[DFT-PBEsol] Ca4BiTeSBr [#119] (remark: doubtful): static dielectric constant κ = 21.1
[BEEF-vdW] In5As2Sb3 [Imm2], -4.5% biaxial strain in the (001) plane: strain-induced change in total energy = 26.45 meV atom⁻¹, mean in-plane stress σ∥ (positive = tensile) = -2.876 GPa
[rMS-RPBEl] AgInSe2 [R-3m]: formation energy = -0.24 eV atom⁻¹; vs measured: AgInSe2 (I-42d): formation enthalpy = -241.8 kJ/mol
[DFT (r2SCAN)] Cd2PtAg [#47] (remark: without LO-TO splitting): maximum zone-center phonon frequency (no LO-TO splitting) = 154 cm^-1
[DFT (r2SCAN)] SiGe4C [Cm]: cell volume per atom = 18.3 Å³/atom
[DFT-PBEsol] Sr3InO [#221]: cell volume per atom = 27.2 Å³/atom
[SOGGA11] Mo4ZnGaC2 [#187]: density of electronic states g(E) within roughly 0.2 eV on either side of the Fermi level = 0.552 states/eV per atom
[DFT-PBEsol] Ra2LaOsO6 [#225] (remark: not the ground state): formation energy = -2.43 eV atom⁻¹
[DFT (r2SCAN)] Ti3Cu4 [I4/mmm], -1% uniaxial strain along [001] (remark: without LO-TO splitting): maximum zone-center phonon frequency (no LO-TO splitting) = 324 cm^-1
[DFT-PBEsol] Zr2TiHfN4 [#139]: theoretical density = 8.639 g/cm^3, average nearest-neighbor distance ⟨dNN⟩ = 2.229 Å, lattice constant a = 4.474 Å, unit-cell edge length c = 8.929 Å, average distance from the Hf site to its 6 nearest neighbors = 2.239 Å
[TM] Pb2BeSSe2 [#44]: cell volume per atom = 22.8 Å³/atom
[evGW0@r2SCAN] SnSi2 [#119], +1% equibiaxial strain in (001): theoretical lowest direct band-gap energy E_dir = 0.743 eV
[DFT-PBEsol] La2In2SiGe3 [#156]: bulk modulus K = 67 GPa
[rVV10] SnSeTe [#164]: theoretical density = 6.150 g/cm^3, average nearest-neighbor distance ⟨dNN⟩ = 2.988 Å, lattice constant a = 4.265 Å, unit-cell edge length c = 11.15 Å, average distance from the Sn site to its 6 nearest neighbors = 2.988 Å
[BEEF-vdW] Ti2Ir [#139]: elastic Debye temperature θD = 410.3 K
[r2SCAN+rVV10] TiRu2NiAl2 [#65]: cell volume per atom = 13.1 Å³/atom
[vdW-DF3-opt1] NaCu2 [#227]: cell volume per atom = 14.9 Å³/atom
[DFT-PBEsol] BaSrAl2Ga2O8 [P-3], +1% biaxial strain in the (0001) plane: strain-induced change in total energy = 1.899 meV atom⁻¹, mean in-plane stress σ∥ (positive = tensile) = 2.161 GPa
[DFT-PBEsol] In3AuSb4 [I-42m] (remark: without LO-TO splitting): maximum zone-center phonon frequency (no LO-TO splitting) = 171 cm^-1
[hybrid DFT (HSE06)] Ta2Co [#140], +2% equibiaxial strain in (110): strain-induced change in total energy = 8.145 meV atom⁻¹, mean in-plane stress σ∥ (positive = tensile) = 4.375 GPa
[hybrid DFT (HSE06)] CuCNSe [#186], lattice fixed to that of CuCNS: theoretical lowest direct band-gap energy E_dir = 3.136 eV
[DFT-PBEsol] MgCd2F6 [#162], lattice fixed to that of MgZn2F6: static dielectric constant κ = 9.1
[PET-MAD-S 1.6 (machine-learned potential)] phi-AgIn2 (remark: without LO-TO splitting): maximum zone-center phonon frequency (no LO-TO splitting) = 169 cm^-1
[hybrid DFT (HSE06)] Ge5S2Se2Te [R3m]: theoretical energy band gap = 0.51 eV
[DFT-PBEsol] SnSi6C7 [#160]: formation energy = -0.04 eV atom⁻¹
[r2SCAN+SOC] Ba3SrIn4N4 [#107]: cell volume per atom = 23.2 Å³/atom
[DFT (LDA)] B2 IrAl: cell volume per atom = 13.2 Å³/atom
[vdW-DF3-opt2] HfTiAg [#129]: theoretical energy band gap = 0.00 eV
[r2SCAN+D3(BJ)] TaW2 [#65]: density of electronic states g(E) within roughly 0.2 eV on either side of the Fermi level = 0.412 states/eV per atom
[evGW0@PBEsol] CdGaAsS [#160], +2% (0001) biaxial strain, out-of-plane dimension fixed: theoretical lowest direct band-gap energy E_dir = 1.187 eV
[hybrid DFT (HSE06)] HfPdAgAl [F-43m]: density of electronic states g(E) within roughly 0.2 eV on either side of the Fermi level = 0.290 states/eV per atom, avg. Fermi velocity vF = 6.512 10⁵ m/s, G_VRH = 30.68 GPa, E_VRH = 85.99 GPa, second-order elastic constant C11 = 161.4 GPa, second-order elastic constant C12 = 137.6 GPa
[MS-PBEl] Ag2CdSiS4 [#31]: hole eff. mass (directional harmonic avg.) = 0.973 m0